First-principles data

MACE-MPA-0 (machine-learned potential) predicts that Al3 Hf2 Zr2 (P6/mmm, no. 191) (biaxial ε_∥ = +1%, (0001) plane) has a ΔE vs. the undeformed cell of 2.453 meV/atom and an average in-plane stress (σ_xx + σ_yy)/2 (tensile > 0) of 1.998 GPa. CHGNet 0.3.0 (machine-learned potential) predicts that Ti2CN (C2/m) (-3% uniaxial strain along [100]) has a ΔE vs. the undeformed cell of 6.144 meV/atom and a uniaxial normal stress (compression negative) of -6.669 GPa. r²SCAN+D3(BJ) predicts that C2Cl4N3P (Cmcm) (+1.5% biaxial strain in the (010) plane, other dimensions held) has a ΔE vs. the undeformed cell of 0.583 meV/atom and an average in-plane stress (σ_xx + σ_yy)/2 (tensile > 0) of 0.300 GPa. r2SCAN predicts that stannite copper cadmium tin sulfide (uniaxial [110] strain of +0.5%) has a ΔE vs. the undeformed cell of 0.101 meV/atom and a uniaxial normal stress (compression negative) of 0.378 GPa.